Computed values

RaTl2Po2 [R-3m] | HSE | theoretical min. direct gap 1.99 eV | theoretical band gap with SOC 1.00 eV | theoretical smallest direct gap including spin–orbit coupling (SOC) 1.11 eV
AsGePt [P21/c, no. 14] | r²SCAN | size of the As NMR quadrupolar coupling CQ 44.6 MHz | highest pure quadrupole resonance frequency of arsenic 24.1 MHz
ordered Sr0.5Ca0.5Te0.5Se0.5 [R3m, no. 160] | r2SCAN+rVV10 | compression modulus 44 GPa
Ni12GeSi3 [P4/mmm] | r²SCAN | electron occupation of the 3p subshell per silicon atom 3.0 | centroid of the occupied Si 3p PDOS (EF = 0) -5.13 eV
Cu2La2Pd [C2/m, no. 12] | r²SCAN | interband part of Im ε(ω) at a photon energy of 3 eV 11 | interband part of Im ε(ω) at a photon energy of 5 eV 6.0
CaPtSr2 [Cmcm, no. 63] | r2SCAN+rVV10 | electric field gradient (EFG) Vzz at strontium nuclei 2.79 ×10²¹ V/m² | quadrupole asymmetry parameter for strontium 0.22 | size of the Sr NMR quadrupolar coupling CQ 20.6 MHz | highest pure quadrupole resonance frequency of strontium 3.42 MHz | electric field gradient (EFG) Vzz at calcium nuclei 2.69 ×10²¹ V/m² | quadrupole asymmetry parameter for calcium 0.31
AuCa2N [Cmcm, no. 63] | r²SCAN | abs. cross section per particle volume (small sphere in water, 400–700 nm) 19 μm²/μm³ | abs. cross section per particle volume (small sphere in water, 700–1350 nm) 5.1 μm²/μm³
Bi3GaO6 [Cmc21, no. 36] | r2SCAN shifted to the HSE06 gap + spin-orbit coupling | index of refraction for a-polarized light (589 nm) 2.57 | refractive index along the b axis at 589 nm 2.50 | index of refraction along c at a wavelength of 589 nm 2.53